Simulation summary

Q: What does HSE06 give for the (100) face of Al3CoRu2 in P4/nmm, No. 129 (8.3 Å film)?
A: The WF is 4.79 eV.

Task: estimate the PBEsol result for the (110) face of Au5Hf3 in P4/mmm, No. 123 (4.9 Å film).
Answer: WF 4.38 eV

Q: What does PBEsol give for the (010) face of Nb2FeO6 in C2/m, No. 12 (7.5 Å film)?
A: The WF is 3.80 eV.

Q: What does BEEF-vdW give for the (101) face of RhMo2V3 in P4/mmm, No. 123 (8.6 Å film)?
A: The WF is 3.85 eV.

Task: estimate the rev-vdW-DF2 result for a nanosheet of SnAsSe3 in P63mc, No. 186 (3 layers).
Answer: WF 5.33 eV

Q: What does HSE12s give for a (100)-oriented slab of Al3Ag4 (about 11 Å thick ({211} on the underlying cubic axes), with Cu for the outermost Ag)?
A: The WF is 4.38 eV.

Q: What does HSE06 give for the (100) face of ZnAu2Ca2 in P4/mbm, No. 127 (11.0 Å film)?
A: The WF is 2.79 eV.

Task: estimate the r2SCAN+rVV10 result for a nanosheet of SnGe2Te3 in P3m1, No. 156 (1 layer) (remark: doubtful).
Answer: WF 3.71 eV